Calculations on a surface O atom (bonded to 2 Hf, and to B of the adsorbate; accepting an H bond from O; 0.1 Å below the adsorbate-free surface's top heavy atom) beside intact adsorbed BF3 on hydroxylated m-HfO2(001) slab with 7.6 bridge-bonded OH per nm² of surface (coverage 0.95 × 10¹⁴ cm⁻²) with r²SCAN+rVV10 yield a shortest bond length O-Hf of 2.15 Å, a longest bond length O-Hf of 2.16 Å, a bond length O-B (to the adsorbate) of 1.46 Å and a hydrogen-bond length from H to its acceptor (accepted from O) of 1.88 Å.